BaPd3Pt2 (P6/mmm); PBEsol; density: 12.40 g/cm³; states at Fermi level: 0.86 per eV per atom
neighborite (sodium magnesium trifluoride); r2SCAN+rVV10; density: 3.16 g/cm³; energy above competing phases: -26 meV/atom; cohesive energy: 4.67 eV/atom [observed: density 3.058 g/cm³ (neighborite, perovskite type, Pcmn, X-ray density)]
BaPdBi (P-6m2); r2SCAN+rVV10; density: 8.06 g/cm³; energy above competing phases: -5 meV/atom; cohesive energy: 3.92 eV/atom; states at Fermi level: 0.69 per eV per atom
GaSe2 (P21); r2SCAN+D4; density: 4.64 g/cm³
hexagonal LaCl3 (P63/m); r2SCAN; density: 3.77 g/cm³; energy above competing phases: -450 meV/atom; cohesive energy: 4.75 eV/atom [observed: density 3.842 g/cm³ (hexagonal, 293 K), cohesive energy 4.84 eV per atom (heats of formation)]
stannic selenite (Sn(SeO3)2) (P2_1/c); r2SCAN; density: 4.57 g/cm³; energy above competing phases: -43 meV/atom; cohesive energy: 3.95 eV/atom [observed: density 4.68 g/cm³ (β, monoclinic, single crystal, calculated from X-ray cell)]
Os2Au3Al3 (P4/mmm); r2SCAN; density: 14.49 g/cm³; energy above competing phases: -10 meV/atom; cohesive energy: 5.04 eV/atom; states at Fermi level: 0.36 per eV per atom
ThSnAs (P4/nmm); r2SCAN; density: 8.91 g/cm³; energy above competing phases: 65 meV/atom; cohesive energy: 5.03 eV/atom; states at Fermi level: 0.58 per eV per atom
Ba4PtBiP (P4/mmm); r2SCAN; density: 6.22 g/cm³; energy above competing phases: 65 meV/atom; cohesive energy: 3.85 eV/atom
Ti3AuN (Pm-3m); r2SCAN+rVV10; density: 8.51 g/cm³; energy above competing phases: -72 meV/atom; cohesive energy: 5.84 eV/atom; states at Fermi level: 0.84 per eV per atom
Ca2InS2I3 (C2/m); r2SCAN; density: 3.63 g/cm³; energy above competing phases: 53 meV/atom; cohesive energy: 3.57 eV/atom
caesium selenide (Cs2Se) (Pnma); r2SCAN; density: 4.26 g/cm³; energy above competing phases: -170 meV/atom; cohesive energy: 2.58 eV/atom [observed: Cs2Se (phase not stated): density 4.39 g/cm³ (pycnometric), cohesive energy 2.85 eV per atom (heats of formation)]
BaSnTeS (P4mm); r2SCAN+rVV10; density: 5.00 g/cm³; cohesive energy: 4.15 eV/atom
Cs2ZrSnTe4 (C2/c); r2SCAN+rVV10; density: 4.98 g/cm³; energy above competing phases: 41 meV/atom; cohesive energy: 3.61 eV/atom
tetragonal PbTiO3 (P4mm); r2SCAN+rVV10; density: 7.96 g/cm³; energy above competing phases: -40 meV/atom; cohesive energy: 5.91 eV/atom [observed: density 7.9 g/cm³ (single crystal)]
sulvanite-type Cu3VTe4 (P-43m); r2SCAN; density: 6.06 g/cm³; energy above competing phases: -57 meV/atom; cohesive energy: 3.48 eV/atom